compound & space group & functional & magnetic moment [μB/atom] \\
\hline
beta-HfNCl & - & r2SCAN+rVV10 & 0.00 \\
ZnCN2 & I-42d & r2SCAN meta-GGA & 0.00 \\
VCuBe4 & F-43m & r2SCAN meta-GGA & 0.00 \\
barium beryllium arsenide BaBeAs2 & I4/mmm & r2SCAN+rVV10 & 0.00 \\
zirconium telluride Zr5Te2 & I4/mmm & rev-vdW-DF2 & 0.00 \\
WMo2Te2O15 & P1 & HSE06 hybrid DFT & 0.00 \\
Sr-In-Sn compound SrIn3Sn & I4mm & DFT (PBEsol) & 0.00 \\
lithium palladium hydride LiPd4H4 & I4/m & r2SCAN meta-GGA & 0.00 \\
calcium zinc antimonide CaZnSb2 & P4/nmm & DFT (PBEsol) & 0.00 \\
Hg3Zn2(CN)4Cl2 & Cm & r2SCAN meta-GGA & 0.00 \\
sodium tin sulfide Na2SnS3 & C2/c & r2SCAN meta-GGA & 0.00 \\
barium calcium fluoride Ba2CaF6 & P-3m1 & r2SCAN meta-GGA & 0.00 \\
CuNbOCl4 & C2 & r2SCAN+D4 & 0.00 \\
BeCN2 & Cm & HSE06 hybrid DFT & 0.00 \\
GaO(OH) & P21/m & r2SCAN+rVV10 & 0.00 \\
Nb-Be compound NbBe5 & P6/mmm & DFT (PBE) & 0.00 \\